cubic Laves phase NbCr2, point defect Ta_{Nb}, 1/8 substitution / DFT (PBEsol) (remark: doubtful) / N(E) within ~0.4 eV of EF 1.012 states/eV per atom
Hf1 Si4 Ti2 Zr1 (Pm) / r2SCAN meta-GGA / N(E) within ~0.4 eV of EF 0.330 states/eV per atom
Mg14ZnGa (Amm2), Cu substituting for Mg (site 7 of 7), 1 in 28 / DFT (PBE) / N(E) within ~0.4 eV of EF 0.393 states/eV per atom
Mo3 Nb1 S8 (Pmm2), point defect Nb_{Mo}^0 (site 3 of 3), 24-atom supercell / PBE+D3(BJ) (remark: doubtful) / N(E) within ~0.4 eV of EF 0.364 states/eV per atom
Ag1 H4 Li3 Pt2 (C2) / DFT-LDA (remark: doubtful) / N(E) within ~0.4 eV of EF 0.132 states/eV per atom
Al5 As2 Ga1 P4 (Cm), point defect Te_{P} (site 2 of 4), 1/12 substitution / DFT (PBE) / N(E) within ~0.4 eV of EF 0.208 states/eV per atom
Ca1 Pt4 Sc1 (F-43m), point defect Sc_{Pt}^0, 24-atom supercell / DFT (PBEsol) / N(E) within ~0.4 eV of EF 0.617 states/eV per atom
Co1 Fe1 Ni1 Pd1 (P31m) / r2SCAN meta-GGA / N(E) within ~0.4 eV of EF 0.841 states/eV per atom / spin polarisation in the vicinity of the Fermi level -68.21 % / maximum site-projected spin moment 3.218 μB
Pd, point defect Cu_{Pd}, 1/27 substitution / LDA (VWN) (remark: doubtful) / N(E) within ~0.4 eV of EF 1.487 states/eV per atom
Ag1 Cd1 (R-3m) / DFT (PBE) / N(E) within ~0.4 eV of EF 0.265 states/eV per atom / isotropically averaged Drude plasma energy 8.966 eV / intraband plasma energy for polarisation parallel to the basal plane 8.950 eV / free-carrier plasma energy in the c direction 8.999 eV / direction-averaged resistivity scaling figure of merit (ρ0λ) 9.225 10⁻¹⁶ Ω m² / ρ0λ within the basal plane 9.257 10⁻¹⁶ Ω m²
MgCu2-type ScAl2, point defect Hf_{Sc}, doped with 25% hafnium / r2SCAN+D3(BJ) / N(E) within ~0.4 eV of EF 0.422 states/eV per atom
C1 N1 Nb1 W1 (Pmm2), -4.5% biaxial strain in the (010) plane, indexed on the ordered cell / DFT (PBEsol) / N(E) within ~0.4 eV of EF 0.146 states/eV per atom
Al2 Cu1 (P-3m1), point defect Li_{Cu}, in-plane biaxial strain of +2%, (0001) orientation (pseudocubic {111}), 1-in-9 substitution / PBE+rVV10L / N(E) within ~0.4 eV of EF 0.310 states/eV per atom
B2 Ir3 La1 (P6/mmm) / r2SCAN+rVV10 / N(E) within ~0.4 eV of EF 0.349 states/eV per atom
antiperovskite Sc3AlC (Pm-3m) / vdW-DF-C09 / N(E) within ~0.4 eV of EF 0.362 states/eV per atom
C3 Hf1 Ta2 (P-3m1), point defect V_{Ta}^0, 24-atom supercell / DFT-LDA / N(E) within ~0.4 eV of EF 0.255 states/eV per atom
C2 Ge2 Si3 Ta1 (Pm) / DFT (PBE) / N(E) within ~0.4 eV of EF 0.208 states/eV per atom
Al1 Mo1 Si1 (P3_212) / DFT-LDA / N(E) within ~0.4 eV of EF 0.453 states/eV per atom
Li1 Na1 Sc2 Te4 (P4/mmm), point defect Br_{Te} (next to 2 Na and 4 Sc), doped with 25% bromine / DFT (PBEsol) (remark: doubtful) / N(E) within ~0.4 eV of EF 0.348 states/eV per atom
Cu2 Y1 (Imma) / DFT (PBEsol) / N(E) within ~0.4 eV of EF 0.640 states/eV per atom
Cd1 Cu1 O6 Sn2 (R3) / revPBE / N(E) within ~0.4 eV of EF 0.265 states/eV per atom / spin polarisation in the vicinity of the Fermi level -85.95 % / maximum site-projected spin moment 0.642 μB
As1 Pd2 (P31m), point defect V_{Pd}^0 (11-fold site), 27-atom supercell / revTPSS / N(E) within ~0.4 eV of EF 0.510 states/eV per atom
Si-II (001) surface, 6.6-Å-thick slab / SCC-DFTB (tight binding) / N(E) within ~0.4 eV of EF 0.379 states/eV per atom
Ir1 O5 W1 (Amm2) / DFT (PBEsol) / N(E) within ~0.4 eV of EF 0.284 states/eV per atom